Calculated properties

C on Si's site in beta-Si3N4 [P63/m] (charge -2) was studied in r2SCAN meta-GGA, where its Bader charge of N (mean over 3 atoms 1.5 Å from the defect's centre) equals -1.90 e, its Bader charge of Si (one atom 1.9 Å from the defect's centre) equals 3.06 e, its Bader charge of Si (one atom 2.5 Å from the defect's centre) equals 3.07 e, its Bader charge of Si (one atom 2.6 Å from the defect's centre) equals 3.07 e, its Bader charge of N (mean over 2 atoms 2.7 Å from the defect's centre) equals -2.31 e and its Bader charge of N (one atom 2.8 Å from the defect's centre) equals -2.22 e.
Within LDA on r2SCAN+rVV10 geometries, an unsupported (100) slab of rutile TiO₂ (space group P42/mnm) containing 6 cation layers (2×2 cell, with 3 × (O replaced by 2 F) on each face per 54 Å² cell) (remark: not checked against measurements; these methods wrongly put other TiO2 phases below rutile) is found to have an energy relative to the bulk rutile (P42/mnm) phase and free HF and H2O at 0 K of -96.1 meV per cation.
the formation of CH₃(NHCH₃) and Si(OH)₄ from Si(OH)₃(N(CH₃)₂) and H₂O in aqueous solution (1 mol dm⁻³ in pure water, undissociated forms, no explicit solvent) was studied in LC-ωPBE-D3(BJ)/SMD//B3LYP-D4 (remark: checked against only a few measurements), where its Gibbs energy of reaction at 25 °C equals -58.7 kJ/mol.
Within r2SCAN+rVV10//rev-vdW-DF2, surface-bound AlCl on the Al-terminated (001) plane of theta-phase CuAl₂ (cell cross-section 1.46 nm^2) (remark: not checked against measurements; lies above a mixture of thinner and denser layers in rev-vdW-DF2) is found to have a mean adsorption energy per adsorbate (negative if bound) (5.5 per nm²) of -2.32 eV and a mean adsorption energy per adsorbate (negative if bound) (6.8 per nm²) of -2.29 eV.
CH₃CH₂OH* → CH₂CH₂OH* + H* on Rh(111) already carrying 6.0 × 10¹⁴ Cl adatoms/cm² (cell cross-section 1.01 nm^2) was studied in r2SCAN+rVV10//rev-vdW-DF2 (remark: the same calculation in rev-vdW-DF2 missed its lab check on clean surfaces' barriers; any barrier to entering the layer is left out; the slab's lower magnetic state isn't used), where its energy of the transition state relative to the gas-phase reactant equals -0.23 eV.
ZnO (P63mc) with Ge on 2.08% of the Zn sites (8.8×10²⁰ cm⁻³) (periodic array of neutral dopants, at the undoped r2SCAN lattice, no spin-orbit coupling) was studied in HSE06 on r2SCAN geometries (remark: this method missed its lab check), where its optical effective mass along c (undoped host with as many electrons in rigid bands) equals 0.482 m_e and its optical effective mass perpendicular to c (undoped host with as many electrons in rigid bands) equals 0.501 m_e.
Within harmonic transition-state theory on RPBE//rev-vdW-DF2, HCOOH* + Cl* -> HCOO* + HCl* on W (110) (remark: a lower path, on which other bonds change too, may exist) is found to have a log10 of the forward rate constant in s⁻¹ (200 °C, per site at unit coverages) of 0.6, a log10 of the forward rate constant in s⁻¹ (300 °C, per site at unit coverages) of 2.9, a log10 of the forward rate constant in s⁻¹ (400 °C, per site at unit coverages) of 4.6 and a log10 of the backward rate constant in s⁻¹ (300 °C, per site at unit coverages) of 10.8.
Within r2SCAN meta-GGA, an Ag interstitial in β-molybdenum disilicide [P6₂22, #180] (remark: may be far off, from a poor partition) is found to have a Bader charge of the Ag atom (defect charge +1) of -1.94 e and a Bader charge of the Ag atom (defect charge -1) of -0.64 e.
polar orthorhombic (Pca21) ZrO2 with Y on 3.12% of the cation sites and Nb on 3.12% of the cation sites (stress-free, one quasi-random Zr30YNbO64 cell, uniform polarization reversal with the polar and spacer layers swapping roles) was studied in DFT (PBEsol) (remark: the same calculation in r2SCAN+rVV10 missed its lab check; another path to the same state is lower; real films switch at far lower fields), where its intrinsic coercive field from the path's steepest slope (forward) equals 15.3 MV/cm and its intrinsic coercive field from the path's steepest slope (backward) equals 15.7 MV/cm.
Within PBE0-D3(BJ)//ωB97X-D3(BJ), OH⁻ formation from B(OH)₂ by gas-phase DEA with loss of neutral B(OH) (remark: not checked against measurements) is found to have a thermochemical threshold energy at 0 K of 2.80 eV.
Within rev-vdW-DF2//r2SCAN+rVV10, HfCl4 adsorbed on Ge(111), with one Cl on each top Ge atom (coverage 0.80 per nm², intact) (remark: not checked against measurements) is found to have an adsorption energy (negative if bound) of -0.29 eV.
Within r2SCAN + Boltzmann transport with a constant relaxation time, NbSiAs [P4/nmm, #129] (geometry optimized at the r²SCAN level) (remark: this method missed its lab check on Hall coefficients for a constant mean free path; the mean Hall coefficient's sign depends on the scattering that is assumed) is found to have an ordinary weak-field Hall coefficient at 295 K (negative if electron-like) (field along a) of -11.9 ×10⁻¹⁰ m³/C, an ordinary weak-field Hall coefficient at 295 K (negative if electron-like) (field along c) of -12.4 ×10⁻¹⁰ m³/C and an ordinary weak-field Hall coefficient at 295 K (negative if electron-like) (averaged over directions) of -12.1 ×10⁻¹⁰ m³/C.
A freestanding [10-10]-oriented nanowire, 1.2 nm in diameter, of MoP (molybdenum phosphide) [P-6m2, #187] (44 atoms/cell, cell formula Mo₂₂P₂₂) was studied in r2SCAN meta-GGA, where its share of the bulk's bonds lost in the ideal cut (bonds of up to 2.94 Å) equals 20 % and its share of undercoordinated atoms in the ideal cut equals 59 %.
defect complex V_O + 2 F near the heterointerface of an amorphous Al₂O₃ film on amorphous InGaZnO₄ (2.4 angstroms inside the InGaZnO₄ (amorphous) from interface 1) was studied in r2SCAN meta-GGA (remark: one site in one model; not checked against measurements), where its binding energy (positive if bound) relative to 2 free F atoms (charge 0 before and after) equals 10.35 eV.
Within TASK, an O vacancy with added H near the interface of Al2O3 on GaN(0001) (0.8 Å inside the a-Al₂O₃ layer, measured from interface 1 with the Ga-face (0001) of GaN) (remark: one site in one model; the passivant doesn't stay bonded at the defect; includes a wider rearrangement of the stack; its depth differs with its charge; the same calculation in HSE06 missed its lab check) is found to have a transition level above valence band of GaN (+3/+1) of 0.82 eV.
An O atom (bonded to 2 In and 2 Ga; 2.49 Å from the defect) at interstitial H (charge -1; as a hydroxyl; nearest metals Ga at 2.3 Å, Ga at 2.5 Å, In at 2.7 Å, Ga at 2.9 Å and In at 3.1 Å) in amorphous oxide of In and Ga in the atomic ratio 1:2 was studied in r2SCAN meta-GGA (remark: such values missed their lab check; a learned potential made the glass; metals trap two of the electrons, and in HSE06 such forms are almost never as stable as charge +1), where its quadrupole coupling C_Q of ¹⁷O equals 3.46 MHz and its field-gradient asymmetry η equals 0.55.
an added Ga atom in a-SiCN:H (H content 21 at.%) (total charge 0, sample mean over the set of cells) was studied in r2SCAN meta-GGA (remark: the glass is a bond-switching model; charge or spin leaves the guest in some cells), where its Bader charge of Ga (at the transition state of migration) equals 0.68 e, its net spin moment (at the transition state of migration) equals 1 μB, its distance from Ga to its nearest atom (at the transition state of migration) equals 1.99 Å and its strain energy of the glass (at the transition state of migration) equals 1.84 eV.
Within HSE06 on r2SCAN geometries, an O atom (bonded to 3 In at 2.06 to 2.13 Å) in low-density a-InGaZnO₄ model with ρ = 5.24 g·cm⁻³ (defect-free quenched configuration #3) (remark: such values missed their lab check; a learned potential made the glass; the sign means little, as η is near 1) is found to have a quadrupole coupling C_Q of ¹⁷O of 5.24 MHz.
Within r2SCAN+rVV10, the reaction HCl(g) → Cl(surface) + 1/2 H2(g) on Mo(100) slab, initially bare, with Cl surface coverage of 5.1 atoms per square nanometre (0.79 nm^2 surface supercell) (remark: this method missed its lab check; a rebuilt layer, which a real surface needn't reach; r2SCAN+rVV10's magnetism here may be an artefact) is found to have a mean reaction energy (from zero up to this coverage) of -2.51 eV.
Within RPBE, interfacial O at coincident Rh(111)/TiN(001) (one solute per 1.00 nm² of interface, lattice-matched at 16:11 surface cells with a 4.3° twist, mismatch strain of 2.4% and -0.8% taken up by TiN) (remark: the same calculation in r2SCAN missed its lab check; an idealized interface, with no sites tried inside the TiN) is found to have a Rice-Wang change in the work of separation per solute atom (negative if embrittling) (solute on the TiN fracture surface) of -2.28 eV.
Within HSE06 hybrid DFT, B incorporated on the Si sublattice in alpha-quartz silica (charge 0, spin 1/2, about C1 symmetry, nucleus: O with 1 Si at 1.66 Å, with the most spin) is found to have an isotropic ¹⁷O hyperfine coupling a of -39.4 MHz, an axial ¹⁷O hyperfine coupling b (A∥ = a + 2b) of -135 MHz, a quadrupole coupling eQVzz/h of ¹⁷O of -15.7 MHz, a field-gradient asymmetry η of 0.48, a net spin on the atom (in its Voronoi cell) of 0.929 electrons and a net s spin on the atom (in its PAW sphere) of 0.012 electrons.
Within r2SCAN molecular dynamics, the recoil ejection of Br from the surface of Si(100)-(2×1), with one H on each dimer atom, then modified (H replaced by Br: 0.8 per nm²) (kick along the outward normal to the Br atom, which has 1 Br-Si bond to the surface and is outermost, 1.18 nm² cell at 0 K, one trajectory after a recoil of 4.922 eV) is found to have a greatest force pulling the Br back of 2.21 eV/Å, a rise of the Br at the greatest force of 0.74 Å, an angle of its flight from the normal (as the Br comes clear) of 19 degrees, a kinetic energy of its lateral motion (as the Br comes clear) of 0.08 eV, a kinetic energy of the slab (as the Br comes clear) of 0.38 eV and a largest displacement in the slab (as the Br comes clear) of 0.34 Å.
A W interstitial in α-alumina [R-3c, #167] (charge +1, spin 1/2, about Ci symmetry, nucleus: Al with 6 O at 1.83 to 1.98 Å, 3.68 Å from the atom with the most spin, mean of 2 alike) was studied in HSE06 hybrid DFT (remark: the isotropic part lacks core polarization), where its principal ²⁷Al hyperfine value (smallest in size) equals 9.43 MHz, its principal ²⁷Al hyperfine value (middle in size) equals 9.50 MHz and its principal ²⁷Al hyperfine value (largest in size) equals 12.0 MHz.
Within PBEsol on r2SCAN geometries, a Co substitutional in Os (osmium) [P6₃/mmc, #194] is found to have a magnetic moment of Co of 0.0 μB.
Within ωB97M-V/C-PCM//B3LYP-D4 with no outer waters and a literature proton hydration energy, the aqueous equilibrium [NiF2(H2O)4] ⇌ [NiF2(OH)(H2O)3]⁻ + H⁺ (remark: the same calculation in ωB97M-V/SMD missed its lab check) is found to have a pKa at 25 °C of 14.1.
the isolated neutral Al–Ge diatomic system (head-on impact, CM-frame energies, lowest electronic state obtained) was studied in scalar-relativistic Hartree-Fock (remark: not checked against measurements), where its distance of closest approach (at 1000 eV) equals 0.4681 Å and its distance of closest approach (at 3000 eV) equals 0.3109 Å.
the gas-phase ion-pair formation e⁻ + SiI4 → SiI3⁺ + I⁻ + e⁻ was studied in r2SCAN-D4//ωB97X-D3(BJ) (remark: not checked against measurements), where its thermochemical threshold energy at 0 K equals 6.96 eV.
Within B3LYP-D4/C-PCM, the aqueous cleavage of the B-O bond of BF2-OSi(OH)3 (a cluster model of borosilicate glass) by water (3 further explicit waters, in pure water, associative path) (remark: this method missed its lab check) is found to have a Gibbs energy rise at 25 °C (between the two points that set ωB97M-V's barrier) of 48.9 kJ/mol.
Within HSE06 on r2SCAN geometries, the I1 stacking fault on (0001) in ZnS [P63mc] (remark: not checked against measurements) is found to have a fault energy of -3.6 mJ/m².
Within ωB97M-V/SMD//B3LYP-D4, Si–H oxidation in Si(SiH₃)₃–H (Si cluster model) by HOCl(aq) (oxidation by a one-step mechanism, 1 mol dm⁻³ etchant, 3 explicit water molecules added) (remark: this method missed its lab check) is found to have a Gibbs energy of the reactant complex relative to the separated reactants (25 °C) of 28.2 kJ/mol, a Gibbs energy of the transition state relative to the separated reactants (Si-O forms, H-O forms, Si-H breaks, O-Cl breaks and 2 H transfers, 25 °C) of 146.9 kJ/mol and a Gibbs energy of the product complex relative to the separated reactants (25 °C) of -311.1 kJ/mol.
Within HSE06 hybrid DFT, an O vacancy (charge +1; the missing O was bonded to 3 Ga; nearest metals Ga at 1.7 Å, Ga at 1.8 Å, Ga at 1.9 Å, Zn at 3.5 Å and Zn at 3.5 Å) in amorphous In-Ga-Zn oxide (In:Ga:Zn = 1:3:2) (remark: not checked against measurements; a learned potential made the glass) is found to have an energy relative to the mean of the two neighbouring charge states (positive if this form is never stable) of 1.51 eV.
the aqueous conversion of [YF2(OH)(H2O)4] (capped octahedral, singlet) to [YF2(OH)(H2O)2] (trigonal bipyramidal, singlet) (water in the balanced reaction taken as liquid) was studied in LC-ωPBE-D3(BJ)/SMD//B3LYP-D4 with no outer waters (remark: not checked against measurements), where its standard Gibbs energy change at 25 °C equals -3.1 kJ/mol.